Simulation summary

r2SCAN with half a core hole gives an O atom (neighbours In at 2.16 Å (which has 6 O), In at 2.18 Å (6 O), In at 2.19 Å (6 O); 3.76 Å from the defect) at an O vacancy (charge 0; the missing O was bonded to 2 Ga and 1 Zn; nearest metals Zn at 1.4 Å, Ga at 1.6 Å, Ga at 2.6 Å, Ga at 3.2 Å and Zn at 3.5 Å) in amorphous InGaZnO4 (cooled at 3 K/ps) (remark: such values missed their lab check; a learned potential made the glass) an O K-edge NEXAFS onset shift referenced to the same atom without the defect of -0.65 eV and a shift of the intensity-weighted mean energy of the O K-edge absorption vs. the same atom with the defect absent of -0.34 eV.